First-principles data

DFT-PBEsol gives LaMnSi₂ (space group Cmcm) (partner: Al(001), face: (0 1 0)) a work of adhesion to Al(001) by PBEsol of 2.41 J/m² and a wetting ratio with Al(001) by PBEsol of 1.11.